Simulation summary

With r2SCAN, we obtain for Y<sub>2</sub>NbBe<sub>4</sub>S (space group R-3m, no. 166) a bulk modulus K of 105 GPa. With r2SCAN+rVV10, we obtain for CsAuThTe3 (space group Cmcm) a bulk modulus K of 26 GPa. Calculations on RbBaAuO<sub>2</sub> (space group Cmmm, no. 65) with r2SCAN yield a bulk modulus K of 54 GPa. With r2SCAN, we obtain for Hf<sub>3</sub>Pb (space group R3m, no. 160) a bulk modulus K of 103 GPa.